Within B2GP-PLYP-D3(BJ)//ωB97X-D3(BJ), the gas-phase ion-pair formation e⁻ + YCp2(SiH3) → YCp(SiH3)⁺ + Cp⁻ + e⁻ (remark: not checked against measurements) is found to have a 0 K thermochemical threshold energy of 8.55 eV.

Within CCSD(T)//ωB97X-D3(BJ), the gas-phase ion-pair formation e⁻ + Ni(MeCp)(OH) → Ni(MeCp)⁺ + OH⁻ + e⁻ (remark: not checked against measurements; a ground state's spin is unsure) is found to have a 0 K thermochemical threshold energy of 9.12 eV.

Within CCSD(T)//ωB97X-D3(BJ), electron-impact ion-pair formation from gas-phase WOCl4(OH2) giving WOCl3(OH2)⁺ and Cl⁻ (remark: not checked against measurements; some of this molecule's thresholds have a large triples correction) is found to have a 0 K thermochemical threshold energy of 7.01 eV.

the gas-phase dissociative electron attachment e⁻ + ScPhCl2 → ScCl2⁻ + Ph was studied in ωB97M-V//ωB97X-D3(BJ) (remark: not checked against measurements), where its 0 K thermochemical threshold energy equals 1.86 eV.

Within PBE0-D3(BJ)//ωB97X-D3(BJ), the gas-phase dissociative ionization e⁻ + Cr(C2Me2)(CO)4 → Cr(C2Me2)(CO)3⁺ + CO + 2 e⁻ (C2Me2: 2-butyne) (remark: not checked against measurements; a ground state's spin is unsure) is found to have a 0 K thermochemical threshold energy of 8.58 eV.

Within CCSD(T)//ωB97X-D3(BJ), the gas-phase dissociative electron attachment e⁻ + PCl2(NEt2) → PCl2 + NEt2⁻ (remark: not checked against measurements) is found to have a 0 K thermochemical threshold energy of 2.42 eV.

Within B2GP-PLYP-D3(BJ)//ωB97X-D3(BJ), the gas-phase dissociative electron attachment e⁻ + Y(OH)(OiPr)2 → Y(OH)(OiPr)⁻ + OiPr (remark: not checked against measurements) is found to have a 0 K thermochemical threshold energy of 4.10 eV.

Within PBE0-D3(BJ)//ωB97X-D3(BJ), the gas-phase dissociative ionization e⁻ + ScH(OiPr)2 → ScH(OiPr)⁺ + OiPr + 2 e⁻ (remark: not checked against measurements) is found to have a 0 K thermochemical threshold energy of 10.88 eV.

Within PBE0-D3(BJ)//ωB97X-D3(BJ), the gas-phase dissociative ionization e⁻ + Co(iPr-amd)2 → Co(iPr-amd)⁺ + iPr-amd + 2 e⁻ (iPr-amd: N,N'-diisopropylacetamidinato) (remark: not checked against measurements) is found to have a 0 K thermochemical threshold energy of 9.93 eV.

Within PBE0-D3(BJ)//ωB97X-D3(BJ), the gas-phase dissociative ionization e⁻ + Ti(NMe2)3(SMe) → Ti(NMe2)3 + SMe⁺ (rearranged) + 2 e⁻ (remark: not checked against measurements) is found to have a 0 K thermochemical threshold energy of 11.32 eV.

the gas-phase dissociative electron attachment e⁻ + WCl5(NEt2) → WCl5 + NEt2⁻ was studied in B2GP-PLYP-D3(BJ)//ωB97X-D3(BJ) (remark: not checked against measurements), where its 0 K thermochemical threshold energy equals 1.91 eV.

the gas-phase ion-pair formation e⁻ + MnCp(CO)(SMe2) → MnCp(CO)⁻ + Me2S⁺ + e⁻ was studied in PBE0-D3(BJ)//ωB97X-D3(BJ) (remark: not checked against measurements), where its 0 K thermochemical threshold energy equals 8.48 eV.

the gas-phase dissociative electron attachment e⁻ + Rh(iPr-amd)(C2H4) → Rh(C2H4) + iPr-amd⁻ (iPr-amd: N,N'-diisopropylacetamidinato) was studied in B2GP-PLYP-D3(BJ)//ωB97X-D3(BJ) (remark: not checked against measurements), where its 0 K thermochemical threshold energy equals 1.47 eV.

Within CCSD(T)//ωB97X-D3(BJ), the gas-phase dissociative ionization e⁻ + Nb(vinyl)Cl4 → NbCl4 + C2H3⁺ + 2 e⁻ (remark: not checked against measurements; some of this molecule's thresholds have a large triples correction) is found to have a 0 K thermochemical threshold energy of 10.69 eV.

Within PBE0-D3(BJ)//ωB97X-D3(BJ), the gas-phase dissociative ionization e⁻ + Hf(GeH3)(NMe2)3 → Hf(NMe2)3 + GeH3⁺ + 2 e⁻ (remark: not checked against measurements) is found to have a 0 K thermochemical threshold energy of 11.13 eV.

the gas-phase dissociative electron attachment e⁻ + CrCp(CO)2(NO) → Cr(CO)2(NO) + Cp⁻ was studied in PBE0-D3(BJ)//ωB97X-D3(BJ) (remark: not checked against measurements; the double hybrid and the other functionals disagree), where its 0 K thermochemical threshold energy equals 2.52 eV.

Within CCSD(T)//ωB97X-D3(BJ), the gas-phase dissociative ionization e⁻ + Ru(CO)3(OH2) → Ru(CO)3 + H2O⁺ + 2 e⁻ (remark: not checked against measurements; some of this molecule's thresholds have a large triples correction) is found to have a 0 K thermochemical threshold energy of 13.53 eV.

the gas-phase dissociative electron attachment e⁻ + LaEt2(NH2) → LaEt2 + NH2⁻ was studied in CCSD(T)//ωB97X-D3(BJ) (remark: not checked against measurements), where its 0 K thermochemical threshold energy equals 3.34 eV.

the polar dissociation of an isolated FeH(CO)3 molecule to FeH(CO)2⁻ and CO⁺ by electron impact was studied in CCSD(T)//ωB97X-D3(BJ) (remark: not checked against measurements; some of this molecule's thresholds have a large triples correction), where its 0 K thermochemical threshold energy equals 13.99 eV.

Within PBE0-D3(BJ)//ωB97X-D3(BJ), the gas-phase dissociative electron attachment e⁻ + TeH(NHtBu) → Te(NHtBu)⁻ + H (remark: not checked against measurements) is found to have a 0 K thermochemical threshold energy of 0.95 eV.

Within PBE0-D3(BJ)//ωB97X-D3(BJ), the gas-phase dissociative electron attachment e⁻ + Cu(nacnac)(C2H4) → Cu(C2H4) + nacnac⁻ (nacnac: N,N'-dimethyl-2,4-pentanediiminato) (remark: not checked against measurements) is found to have a 0 K thermochemical threshold energy of 2.93 eV.

Within r²SCAN-D4//ωB97X-D3(BJ), the gas-phase dissociative ionization e⁻ + Zr(NMe2)2(OH) → Zr(NMe2)(OH) + NMe2⁺ (rearranged) + 2 e⁻ (remark: not checked against measurements; a ground state's spin is unsure) is found to have a 0 K thermochemical threshold energy of 9.83 eV.

the gas-phase dissociative ionization e⁻ + TiF2(NMe2) → TiF2 + NMe2⁺ (rearranged) + 2 e⁻ was studied in ωB97M-V//ωB97X-D3(BJ) (remark: not checked against measurements), where its 0 K thermochemical threshold energy equals 9.34 eV.

Within PBE0-D3(BJ)//ωB97X-D3(BJ), dissociative attachment of an electron to an isolated LaCl3(thf) molecule to give LaCl2(thf) and an atomic chlorine anion (thf: tetrahydrofuran) (remark: not checked against measurements) is found to have a 0 K thermochemical threshold energy of 2.01 eV.